When the V_O^× defect (3-fold site) in BaO8Cl2 [Fddd] (44 atoms/cell) is calculated with HSE06 hybrid DFT, the calculated widest gap near the Fermi level is 7.117 eV and the calculated gap between filled and empty levels is 7.117 eV.